Computed values

* C10H4Cl8N2Zn (space group P4_2nm): r²SCAN+rVV10 density-of-states mass of conduction electrons 4.1 mₑ, NC (300 K) 2.1e+20 cm^-3, energy separation between the two lowest conduction bands 0.00 eV, effective mass of holes 17 mₑ, hole density-of-states effective mass 11 mₑ, effective density of states in the valence band at room temperature 9.3e+20 cm^-3
* FeSc2PuO8 (space group Cmmm): r²SCAN+U density-of-states mass of conduction electrons 18 mₑ, NC (300 K) 2e+21 cm^-3, energy separation to the next conduction band of the same spin 0.10 eV, effective mass of holes 3.4 mₑ, hole density-of-states effective mass 4.3 mₑ, effective density of states in the valence band at room temperature 2.2e+20 cm^-3
* beta-NaSn: DFT (r2SCAN) density-of-states mass of conduction electrons 1.6 mₑ, NC (300 K) 5.1e+19 cm^-3, energy separation between the two lowest conduction bands 0.00 eV, effective mass of holes 0.26 mₑ, hole density-of-states effective mass 0.40 mₑ, effective density of states in the valence band at room temperature 6.2e+18 cm^-3
* Cs2La2HfSe6 (space group C2/m): r²SCAN+rVV10 density-of-states mass of conduction electrons 0.92 mₑ, NC (300 K) 2.2e+19 cm^-3, energy separation between the two lowest conduction bands 0.19 eV, effective mass of holes 1.2 mₑ, hole density-of-states effective mass 2.1 mₑ, effective density of states in the valence band at room temperature 7.8e+19 cm^-3
* LiYCdBr6 (space group P-31c): r²SCAN+rVV10 density-of-states mass of conduction electrons 0.68 mₑ, NC (300 K) 1.4e+19 cm^-3, energy separation between the two lowest conduction bands 0.02 eV, effective mass of holes 2.5 mₑ, hole density-of-states effective mass 3.4 mₑ, effective density of states in the valence band at room temperature 1.6e+20 cm^-3
* Rb2CeBr6 (space group P21/c): r²SCAN+rVV10 density-of-states mass of conduction electrons 38 mₑ, NC (300 K) 5.8e+21 cm^-3, energy separation between the two lowest conduction bands 0.00 eV, effective mass of holes 3.0 mₑ, hole density-of-states effective mass 8.2 mₑ, effective density of states in the valence band at room temperature 5.9e+20 cm^-3
* K2ZnMnF6 (space group Fm-3m): r²SCAN+U density-of-states mass of conduction electrons 0.51 mₑ, NC (300 K) 9e+18 cm^-3, energy separation to the next conduction band of the same spin 1.76 eV, effective mass of holes 1.6 mₑ, hole density-of-states effective mass 3.1 mₑ, effective density of states in the valence band at room temperature 1.4e+20 cm^-3
* Ni3Cr2O8 (space group C222_1): r²SCAN+U density-of-states mass of conduction electrons 1.4 mₑ, NC (300 K) 4.3e+19 cm^-3, energy separation to the next conduction band of the same spin 0.15 eV, energy of the opposite-spin conduction band minimum above the CBM 1.06 eV, effective mass of holes 3.9 mₑ, hole density-of-states effective mass 3.6 mₑ
* La4Ir6O19 (space group I23): DFT (r2SCAN) density-of-states mass of conduction electrons 4.4 mₑ, NC (300 K) 2.3e+20 cm^-3, energy separation to the next conduction band of the same spin 0.00 eV, energy of the opposite-spin conduction band minimum above the CBM 0.01 eV, effective mass of holes 2.4 mₑ, hole density-of-states effective mass 2.1 mₑ
* Li2ScPuSe4 (space group P2/m): DFT (r2SCAN) density-of-states mass of conduction electrons 13 mₑ, NC (300 K) 1.2e+21 cm^-3, energy separation to the next conduction band of the same spin 0.08 eV, energy of the opposite-spin conduction band minimum above the CBM 0.34 eV, effective mass of holes 0.58 mₑ, hole density-of-states effective mass 1.1 mₑ
* Cu3SbSe3 (space group Pnma): DFT (r2SCAN) density-of-states mass of conduction electrons 3.2 mₑ, NC (300 K) 1.4e+20 cm^-3, energy separation between the two lowest conduction bands 0.00 eV, effective mass of holes 0.62 mₑ, hole density-of-states effective mass 0.72 mₑ, effective density of states in the valence band at room temperature 1.5e+19 cm^-3
* beta-sodium ferrite: r²SCAN+U density-of-states mass of conduction electrons 12 mₑ, NC (300 K) 1e+21 cm^-3, energy separation to the next conduction band of the same spin 0.00 eV, effective mass of holes 5.3 mₑ, hole density-of-states effective mass 8.6 mₑ, effective density of states in the valence band at room temperature 6.3e+20 cm^-3
* C29H20CoN2O3P (space group C2): r²SCAN+rVV10 density-of-states mass of conduction electrons 12 mₑ, NC (300 K) 1e+21 cm^-3, energy separation between the two lowest conduction bands 0.23 eV, hole density-of-states effective mass 14 mₑ, effective density of states in the valence band at room temperature 1.3e+21 cm^-3, energy offset between the first and second valence bands 0.12 eV
* MgMnInO4 (space group P4_122): r²SCAN+U density-of-states mass of conduction electrons 5.4 mₑ, NC (300 K) 3.1e+20 cm^-3, energy separation to the next conduction band of the same spin 0.00 eV, effective mass of holes 12 mₑ, hole density-of-states effective mass 14 mₑ, effective density of states in the valence band at room temperature 1.4e+21 cm^-3
* C16H11Cl3O5 (space group P-1): r²SCAN+rVV10 density-of-states mass of conduction electrons 3.3 mₑ, NC (300 K) 1.5e+20 cm^-3, energy separation between the two lowest conduction bands 0.16 eV, effective mass of holes 10 mₑ, hole density-of-states effective mass 7.8 mₑ, effective density of states in the valence band at room temperature 5.5e+20 cm^-3
* BaTa2O6 (barium metatantalate) (space group Pbam): DFT (r2SCAN) density-of-states mass of conduction electrons 2.5 mₑ, NC (300 K) 9.7e+19 cm^-3, energy separation between the two lowest conduction bands 0.09 eV, effective mass of holes 2.2 mₑ, hole density-of-states effective mass 2.8 mₑ, effective density of states in the valence band at room temperature 1.2e+20 cm^-3
* Zn(H2SO4)2(HSO4)2 (space group P2_1/c): r²SCAN+rVV10 density-of-states mass of conduction electrons 0.59 mₑ, NC (300 K) 1.1e+19 cm^-3, energy separation between the two lowest conduction bands 0.40 eV, effective mass of holes 6.6 mₑ, hole density-of-states effective mass 9.1 mₑ, effective density of states in the valence band at room temperature 6.9e+20 cm^-3
* NiTc2O8 (space group C2/m): r²SCAN+U+rVV10 density-of-states mass of conduction electrons 9.7 mₑ, NC (300 K) 7.6e+20 cm^-3, energy separation to the next conduction band of the same spin 0.01 eV, effective mass of holes 4.3 mₑ, hole density-of-states effective mass 6.6 mₑ, effective density of states in the valence band at room temperature 4.2e+20 cm^-3
* Sr5H(PO4)3 apatite: DFT (r2SCAN) density-of-states mass of conduction electrons 2.8 mₑ, NC (300 K) 1.1e+20 cm^-3, energy separation between the two lowest conduction bands 0.54 eV, effective mass of holes 4.1 mₑ, hole density-of-states effective mass 5.8 mₑ, effective density of states in the valence band at room temperature 3.5e+20 cm^-3
* C10H9BrRu (space group P2_1/m): r²SCAN+rVV10 density-of-states mass of conduction electrons 8.0 mₑ, NC (300 K) 5.7e+20 cm^-3, energy separation between the two lowest conduction bands 0.00 eV, effective mass of holes 18 mₑ, hole density-of-states effective mass 19 mₑ, effective density of states in the valence band at room temperature 2.1e+21 cm^-3
* NaSrBO3 (sodium strontium orthoborate) (space group P2_1/c): DFT (r2SCAN) density-of-states mass of conduction electrons 0.58 mₑ, NC (300 K) 1.1e+19 cm^-3, energy separation between the two lowest conduction bands 0.64 eV, effective mass of holes 3.5 mₑ, hole density-of-states effective mass 8.2 mₑ, effective density of states in the valence band at room temperature 5.9e+20 cm^-3
* AgPdF3 (space group P2_1/m): DFT (r2SCAN) density-of-states mass of conduction electrons 2.2 mₑ, NC (300 K) 8e+19 cm^-3, energy separation between the two lowest conduction bands 0.93 eV, effective mass of holes 2.1 mₑ, hole density-of-states effective mass 5.8 mₑ, effective density of states in the valence band at room temperature 3.5e+20 cm^-3
* VAsO4 (space group P21/c): DFT (r2SCAN) density-of-states mass of conduction electrons 11 mₑ, NC (300 K) 9.7e+20 cm^-3, energy separation to the next conduction band of the same spin 0.00 eV, energy of the opposite-spin conduction band minimum above the CBM 1.05 eV, effective mass of holes 8.1 mₑ, hole density-of-states effective mass 7.5 mₑ
* LaAc2P3 (space group Immm): r²SCAN+rVV10 density-of-states mass of conduction electrons 0.51 mₑ, NC (300 K) 9e+18 cm^-3, energy separation between the two lowest conduction bands 0.69 eV, effective mass of holes 0.42 mₑ, hole density-of-states effective mass 1.1 mₑ, effective density of states in the valence band at room temperature 3e+19 cm^-3